DFT results

crystal  system  theory  remark  result
amorphous HfO2 with 6.7 OH per nm²  reaction PCl3 → PCl2* + Cl*, 1.19 nm² cell  r²SCAN+rVV10  an unconfirmed saddle; one patch of a glass that a learned potential made; other bonds change too  Bader charge of the reacting Hf atom at the transition state 2.68 e; Bader charge of the reacting O atom at the transition state -1.26 e; Bader charge of the reacting P atom at the transition state 1.55 e; Bader charge of the reacting Cl atom at the transition state -0.55 e
bare Mo(110)  reaction HfCp(NMe2)3 → Hf(NMe2)3* + C5H5* (HfCp(NMe2)3 = (cyclopentadienyl)tris(dimethylamido)hafnium), 1.12 nm² cell  r²SCAN+rVV10  crowded by its periodic images; the saddle covers only part of the step  Bader charge of the reacting Hf atom at the transition state 2.19 e